First-principles data

## MgZn2SSe2 [I-4m2], (100) facet, film thickness 7.9 Å
r2SCAN results
electron affinity: 3.44 eV

## Cu2HgGeS3Se [Cm], I substituting for Se, 1 in 4
HSE06 results
remark: doubtful: it includes the strain energy of another functional's geometry
substitutional energy: 1.68 eV

## Sr3Pt [P6322]
r2SCAN results
c44: 12.62 GPa
ν_VRH: 0.263
longitudinal sound speed in the polycrystalline material: 2.882 km/s
isotropic aggregate VS: 1.635 km/s
elastic Debye temperature θD: 155.1 K

## IrO2 [Pa-3], H substituting for O, 12.5% H
HSE06 results
N(E) within ~0.4 eV of EF: 0.374 states/eV per atom